{"compound": "amorphous-phase InGaZnO4", "system": "O atom (bonded to 2 Ga and 1 Zn; 2.85 Å from the defect) at an O vacancy holding two H (charge 0; as two H on metals; the missing O was bonded to 1 Ga and 2 Zn; nearest metals Zn at 1.5 Å, Zn at 2.7 Å, Zn at 2.8 Å, Zn at 3.5 Å and Ga at 3.5 Å)", "method": "HSE06 on r2SCAN geometries", "remark": "such values missed their lab check; a learned potential made the glass; the structure isn't a minimum in HSE06; includes a lasting rearrangement of the glass", "¹⁷O C_Q [MHz]": 5.46}